Q: What does r2SCAN+rVV10 give for monoclinic S2Sb2Se [Cm, monoclinic]?
A: The net magnetic moment μ is 0.00 Bohr magnetons per atom.

Q: What does r²SCAN give for monoclinic CaLa2O6Pb [P21/c, monoclinic] (remark: the crystal is unstable)?
A: The ΔE for O2 release is 1.62 eV per molecule.

Task: estimate the r²SCAN result for trigonal CsO8P2Ta [P-3, trigonal].
Answer: E_form -2.69 eV/atom

Task: estimate the r²SCAN result for KRuO3 [R-3].
Answer: crystal density 4.29 g/cm³, formation energy with respect to competing phases 13 meV atom⁻¹ and crystal binding energy relative to isolated atoms 4.53 eV/atom